According to DFT-r2SCAN, Cd substituting for W (6-fold site) in La2W2O9 (space group P-1) (1 in 4) (remark: doubtful) has a calculated widest gap near the Fermi level of 2.157 eV.
At the PET-OMat-S (machine-learned potential) level, Ru2CaC2 (space group I4/mmm, tetragonal) shows an elastic constant C44 of 18.10 GPa and a Poisson's ratio (Hill average) of 0.289.
At the vdW-DF-C09 level, the Pb_Al defect (next to 2 Al and 6 Au) in Al3Au7La2 (space group P2/m, monoclinic) (1 in 6) (remark: doubtful: it includes the strain energy of another functional's geometry) shows a substitution energy of 1.19 eV.
According to DFT-PBEsol, the neutral v_Li defect in HgLi2SiSe4 (space group I-42m, tetragonal) (32-atom cell, from the pure elements) has a defect formation energy of 2.98 eV.
At the PET-OMAD-S (machine-learned potential) level, In3P2Sb (space group Cmc21) shows an energy of formation of -0.13 eV/atom.
At the DFT-r2SCAN level, the (001) surface of InAlSe2 (space group C2/c) (12.3 Å film) shows an ionization energy of 5.12 eV.
At the DFT-r2SCAN level, the neutral v_C defect (site 2 of 3) in Al2Nb2Ti3C3 (space group R3m, rhombohedral) (40-atom cell) shows a mean outward shift of the defect site's first shell of neighbours of 0.048 Å and a largest shift of a host atom of 0.073 Å.
According to DFT-HSE06, the Te_Nb defect in monoclinic wolframite scandium niobate (1 in 4) has a lattice constant a of 4.804 Å, a lattice constant b of 5.700 Å, a lattice constant c of 5.132 Å, a mean distance from the doped site to its 6 nearest neighbours of 2.039 Å and a change in volume per atom of 1.293 %.
At the DFT-r2SCAN level, Hf3Se4 (space group C2/m) shows a shortest distance between two atoms of 2.644 Å.
At the v2-sregTM level, Ca4Ga2Al (space group R-3m) shows a calculated band gap of 0.00 eV.
According to HSEsol, the (11-20) surface of CsCrTe2 (space group R-3m) (8.3 Å film) has a net moment of 0.75 μB/atom.
At the DFT-r2SCAN level, the Mn_Zn defect (site 1 of 2) in Zn2Cd3MgO6 (space group Cm, monoclinic) (1 in 4) shows a lattice constant a of 18.21 Å, a lattice constant b of 3.424 Å, a lattice constant c of 5.370 Å, a mean distance from the doped site to its 4 nearest neighbours of 2.028 Å and a change in volume per atom of 1.076 %.
At the DFT-r2SCAN level, the (010) surface of RbHS (space group P21/m) (5.0 Å film) shows an electron affinity of 1.29 eV.
At the DFT-HSE06 level, the (010) surface of ZrTi2Nb6 (space group C2/m) (9.2 Å film) shows a calculated band gap of 0.00 eV.
According to HSE12s, the (100) surface of BaVAs2O8 (space group C2/m) (8.2 Å film) has a net moment of 0.08 μB/atom.
At the DFT-PBEsol level, a (10-10) slab of FeTiP (space group P-62m, hexagonal) (5.1 Å film) shows a net moment of 0.34 μB/atom.
At the DFT-PBEsol level, K3Ag3As2 (space group R-3m) shows an elastic constant C44 of 12.44 GPa, a Poisson's ratio (Hill average) of 0.303, a longitudinal speed of sound in a polycrystal of 3.063 km/s, a transverse speed of sound in a polycrystal of 1.627 km/s and an elastic Debye temperature of 180.9 K.
According to PET-MAD-S 1.6 (machine-learned potential), GaIn3Sb3As (space group Pm, monoclinic) has a longitudinal speed of sound in a polycrystal of 3.426 km/s, a transverse speed of sound in a polycrystal of 1.765 km/s and an elastic Debye temperature of 182.7 K.
At the DFT (LDA) level, the neutral Ga_Sn defect in SnGaMg5 (space group P4/mmm, tetragonal) (28-atom cell) shows a density of states within about 0.4 eV of the Fermi level of 0.321 states/eV per atom.
According to DFT-HSE06, a (100) slab of Cr2Zr3N5 (space group C2/m, monoclinic) (17.5 Å film) (remark: doubtful: it includes the strain energy of another functional's geometry) has a surface energy of 1.79 J/m2.
According to PET-OMat-S (machine-learned potential), a (100) slab of ZrNi2Ge2 (space group I4/mmm, tetragonal) (5.7 Å film) has a surface energy of 1.69 J/m2.
At the DFT-r2SCAN level, a (110) slab of AuPtCaSr (space group F-43m, cubic) (7.6 Å film) shows a work function of 2.75 eV.
According to PET-OMat-S (machine-learned potential), the Cd_Zn defect (site 1 of 3) in Zn11Sr (space group I4_1/amd, tetragonal) (1 in 22) has a substitution energy of 0.02 eV.
According to DFT-r2SCAN, a (11-20) slab of Ga2Pt4HfY (space group P-6m2, hexagonal) (8.6 Å film) has a surface energy of 1.63 J/m2.
At the DFT-HSE06 level, a (010) slab of TlNa2As (space group P2_1/m, monoclinic) (11.3 Å film) shows an ionization energy of 3.63 eV.
At the HSEsol level, A15 AuV3 (space group Pm-3n, cubic) shows a density of states within about 0.4 eV of the Fermi level of 0.841 states/eV per atom.
According to SCAN+rVV10, a (11-20) slab of AuMgBa2 (space group R3m, rhombohedral) (4.7 Å film) (remark: doubtful: it includes the strain energy of another functional's geometry) has a surface energy of 0.44 J/m2.
At the DFT-r2SCAN level, a (010) slab of Ir6NbTi5 (space group Immm, orthorhombic) (10.5 Å film) shows a surface energy of 3.03 J/m2.
According to DFT-PBEsol, the (100) surface of Ta4MoC4 (space group I4/m) (10.4 Å film) has a work function of 3.72 eV.
According to DFT (LDA), Cu3AgTi2 (space group P3m1, trigonal) (remark: doubtful: it includes the strain energy of another functional's geometry) has an energy of formation of 0.12 eV/atom.
According to r2SCAN+SOC, the neutral Al_Ag defect in Al4Cu2AgIr (space group P3m1, trigonal) (32-atom cell) has a density of states within about 0.4 eV of the Fermi level of 0.227 states/eV per atom.
At the DFT-PBEsol level, the neutral v_W defect in Mn2W (space group Fd-3m, cubic) (24-atom cell, W-rich) shows a defect formation energy of 4.05 eV.